Formula; Space group; Case; Method; Remark; Surface formation energy [J/m2]; experiment
aluminium(110) surface; -; 9.9 Å film; DFT (PBEsol); -; 1.2; Al (Fm-3m): mean surface energy 1.14 J/m² (at 23-32% of melting temperature, possibly oxidized surface, void annealing)
hexagonal Fe1 Ni1(11-20) surface; #187; 7.4 Å film; PET-OMat-S (machine-learned potential); -; 2.4; -
monoclinic Ta1 W1(010) surface; #10; 6.8 Å film; PET-OMat-S (machine-learned potential); -; 2.7; -
tetragonal plumbous fluoride(001) surface; #92; 10.0 Å film; DFT (PBEsol); -; 0.3; -
CrMnTe2; P-3m1; (10-10) surface, 3.5 Å film; DFT (PBE); doubtful: it includes the strain energy of another functional's geometry; 0.5; -
In3GaP4; Cm; (010) surface, 6.1 Å film; r2SCAN+rVV10; doubtful: it includes the strain energy of another functional's geometry; 0.9; -
AlH3; R-3c; (11-20) surface, 9.0 Å film; PBE+D3; doubtful: it includes the strain energy of another functional's geometry; 0.7; -
cubic elemental potassium(001) surface; #229; 5.2 Å film; r2SCAN meta-GGA; doubtful: it includes the strain energy of another functional's geometry; 0.1; K (bcc, Im-3m): mean surface energy 0.149 J/m²
monoclinic Fe2 Ni3(100) surface; #12; 10.6 Å film; MACE-MPA-0 (machine-learned potential); -; 2.6; -
orthorhombic cadmium dichloride(001) surface; #58; 9.7 Å film; WC; doubtful: it includes the strain energy of another functional's geometry; 0.3; -
orthorhombic zirconium titanate(100) surface; #51; 9.7 Å film; MACE-MPA-0 (machine-learned potential); -; 0.7; -
orthorhombic Si2 Ti1 Zr1(010) surface; #26; 5.1 Å film; DFT-LDA; doubtful: it includes the strain energy of another functional's geometry; 2.7; -